First-principles data

r2SCAN meta-GGA run on PbZrO3 in Pbam, Fe on Zr's site finished: nearest-neighbour distance dNN of Fe (neighbour: O), charge -1 = 1.94 angstrom, off-center distance of the Fe dopant, charge state -1 = 0.10 angstrom, nearest-neighbour distance dNN of Fe (neighbour: O), charge -2 = 2.00 angstrom, off-center distance of the Fe dopant, charge state -2 = 0.09 angstrom, nearest-neighbour distance dNN of Fe (neighbour: O), charge -3 = 1.93 angstrom, off-center distance of the Fe dopant, charge state -3 = 0.72 angstrom